PBEsol (partly with r2SCAN force constants) + T-matrix predicts that a W_In center in indium gallium zinc oxide in R3m, #160 (ordered model, charge +3) (remark: not checked against measurements; the defect's scattering is probably a little low; a weak resonance can come from the cell's size; the change in the bonds probably reaches beyond the atoms calculated; the real, disordered material conducts heat much less well) has a phonon frequency at the scattering resonance of 1.5 THz. r2SCAN + T-matrix gives a Sn_Al center in 2H-aluminum nitride (charge -1) (remark: not checked against measurements; the defect's scattering is probably a little low; a weak resonance can come from the cell's size) a phonon frequency at the scattering resonance of 2.4 THz. r2SCAN + T-matrix gives an Er_Si center in zinc-blende GeSi in F-43m, #216 (ordered model, charge -1, Er relaxed off the site) (remark: not checked against measurements; the real, disordered material conducts heat much less well; rough, as an atom is too loosely held to be harmonic) a phonon frequency at the scattering resonance of 0.93 THz. r2SCAN + T-matrix gives a N_i center in carbon in Fd-3m, #227 (charge +1) (remark: not checked against measurements) a phonon frequency at the scattering resonance of 9.5 THz. r2SCAN + T-matrix predicts that a Fe_Si center in β-silicon nitride (charge -1, 5 unpaired electrons) (remark: not checked against measurements; the defect's scattering is probably a little low; a weak resonance can come from the cell's size; leaves out scattering by the defect's spin or reorientation; this method makes the pure crystal's conductivity far too high) has a phonon frequency at the scattering resonance of 5.2 THz. r2SCAN + T-matrix gives a Ca_Si center in 3C-silicon carbide (charge -1, 1 unpaired electron) (remark: not checked against measurements; the defect's scattering is probably a little low; a weak resonance can come from the cell's size; leaves out scattering by the defect's spin or reorientation) a phonon frequency at the scattering resonance of 4.9 THz. PBEsol (partly with r2SCAN force constants) + T-matrix gives a Ge_Ga center in α-gallium oxide (charge +1) (remark: not checked against measurements; the defect's scattering is probably a little low; a weak resonance can come from the cell's size) a phonon frequency at the scattering resonance of 3.5 THz. PBEsol (partly with r2SCAN force constants) + T-matrix gives B-site Cu in c-boron monoarsenide (charge state -2) (remark: not checked against measurements) a phonon frequency at the scattering resonance of 3.2 THz. r2SCAN + T-matrix gives a Be_In center in zinc-blende indium arsenide (charge -1) (remark: not checked against measurements; the defect's scattering is probably a little low; a weak resonance can come from the cell's size; the host's gap nearly or wholly closes in this functional) a phonon frequency at the scattering resonance of 2.6 THz. PBEsol (partly with r2SCAN force constants) + T-matrix gives a F_O center in alpha-alumina in R-3c, #167 (charge -1, F relaxed off the site, like an interstitial beside a vacancy) (remark: not checked against measurements; the defect's scattering is probably a little low; a weak resonance can come from the cell's size) a phonon frequency at the scattering resonance of 2.9 THz. PBEsol (partly with r2SCAN force constants) + T-matrix gives a Si_i center in diamond-cubic germanium (charge +2) (remark: not checked against measurements; from a small supercell, whose images affect the defect strongly; the host's gap nearly or wholly closes in this functional) a phonon frequency at the scattering resonance of 3.6 THz. r2SCAN + T-matrix gives interstitial Si in wurtzite GaN in P63mc (charge +4) (remark: not checked against measurements; the defect's scattering is probably a little low; a weak resonance can come from the cell's size) a phonon frequency at the scattering resonance of 2.4 THz. PBEsol (partly with r2SCAN force constants) + T-matrix gives a Cu_i center in zinc-blende indium phosphide in F-43m, #216 (charge +1) (remark: not checked against measurements; the defect's scattering is probably a little low; a weak resonance can come from the cell's size; rough, as an atom is too loosely held to be harmonic) a phonon frequency at the scattering resonance of 0.83 THz. r2SCAN + T-matrix gives a Zn_Mg center in magnesium oxide in Fm-3m, #225 (neutral) (remark: not checked against measurements) a phonon frequency at the scattering resonance of 5.0 THz. PBEsol (partly with r2SCAN force constants) + T-matrix predicts that a Na_Al center in zinc-blende aluminum phosphide in F-43m, #216 (charge -2) (remark: not checked against measurements; the defect's scattering is probably a little low; a weak resonance can come from the cell's size) has a phonon frequency at the scattering resonance of 2.1 THz. PBEsol (partly with r2SCAN force constants) + T-matrix predicts that Sn on Al's site in zinc-blende AlAs in F-43m (charge +1) (remark: not checked against measurements; the defect's scattering is probably a little low; a weak resonance can come from the cell's size) has a phonon frequency at the scattering resonance of 1.9 THz.